1. BiSc2O2(101) slab [I4/mmm], 7.0 Å film: r²SCAN+D3(BJ)-ATM (remark: doubtful: the k-mesh, or the interpolation on it, may be too coarse) work function 3.02 eV
2. CaZrSi2O7 [C2], Ge substituting for Si, 1 in 6: LDA computed maximum bandgap in the neighbourhood of the Fermi energy 4.649 eV, computed gap between the highest occupied and lowest unoccupied levels 4.649 eV
3. AgCoZr4 [P4/mmm]: r2SCAN (remark: doubtful: it includes the strain energy of another functional's geometry) formation energy from the elements -0.15 eV/atom
4. AlZr6C4 [P21/m], neutral vacant Al site, 44-atom cell, from the pure elements: r²SCAN+SOC (remark: doubtful: it includes the strain energy of another functional's geometry) defect formation energy 2.24 eV
5. AgC2O2 [P21/c]: sX-LDA computed maximum bandgap in the neighbourhood of the Fermi energy 2.458 eV, computed gap between the highest occupied and lowest unoccupied levels 2.458 eV
6. Nb2Ti2CN3(010) slab [C2/m], 7.6 Å film: HSEsol mean density of states in a window of roughly ±0.2 eV centred on EF 0.244 states/eV per atom
7. TlMgCsF4 [I4mm], neutral vacant F site (2-fold site), 35-atom cell: LDA (remark: doubtful) total spin moment ms of the cell 0.007 μB, largest single-site spin moment (m_max) 0.001 μB
8. PtHfSr2O6 [C2/m], neutral vacant O site (5-fold site), 30-atom cell, from the pure elements: HSE06 defect formation energy 2.83 eV
9. PdHfSb [P-62m]: HSE06 mean density of states in a window of roughly ±0.4 eV centred on EF 0.514 states/eV per atom
10. AlNi7(100) slab [I4/mmm], 3.5 Å film: r²SCAN+rVV10 magnetic moment 0.55 Bohr magnetons per atom
11. caesium auride oxide [P63/mmc], neutral vacant O site, 30-atom cell: HSE06 computed maximum bandgap in the neighbourhood of the Fermi energy 1.640 eV, total spin moment ms of the cell 2 μB, largest single-site spin moment (m_max) 0.023 μB
12. SnCu3 [I4/mmm], Au substituting for Cu (site 2 of 2), 1 in 24: PBEsol mean density of states in a window of roughly ±0.4 eV centred on EF 0.282 states/eV per atom